Simulation summary

According to transition-state theory on optB88-vdW//r²SCAN+rVV10, hydridodimethylaluminium adsorbed on a full inhibitor layer of aniline (bound by aniline → C6H6N* + ½ H2; 4.5 per nm²), less one molecule per cell, on TiN(100) (clean surface) (1.78 nm² cell, gas at 10 Pa) (remark: not checked against measurements; with estimated vibrations) has a log10 of the equilibrium fractional coverage by the intact molecule, ignoring reactions (250 °C) of 0.0.
At the transition-state theory on r²SCAN+rVV10 level, (1-ethyl-1,4-cyclohexadiene)(ethylbenzene)ruthenium adsorbed on a full inhibitor layer of acetic acid (bound by AcOH → C2H3O2* + ½ H2; 6.7 per nm²), less one molecule per cell, on bare Cu(111) (1.48 nm² cell, gas at 10 Pa) (remark: not checked against measurements; with estimated vibrations) shows a log10 of the equilibrium fractional coverage by the intact molecule, ignoring reactions (250 °C) of -8.9.
According to transition-state theory on optB88-vdW//r²SCAN+rVV10, W(CO)6 adsorbed on a full inhibitor layer of butanethiol (bound by BuSH → C4H9S* + ½ H2; 6.1 per nm²) on clean W(110) surface (1.48 nm² cell, gas at 10 Pa) (remark: not checked against measurements; with estimated vibrations) has a log10 of the equilibrium fractional coverage by the intact molecule, ignoring reactions (250 °C) of -9.3.
According to transition-state theory on r²SCAN+rVV10, MoCl5 adsorbed on a full inhibitor layer of ethanol (bound by EtOH → C2H5O* + H*; 5.1 per nm²) on clean C54-TiSi2(001) (1.57 nm² cell, gas at 10 Pa) (remark: not checked against measurements; the adsorbed precursor is ionized, so this holds only at about one per cell; the slab has a lower form; with estimated vibrations) has a log10 of the equilibrium fractional coverage by the intact molecule, ignoring reactions (400 °C) of -2.5.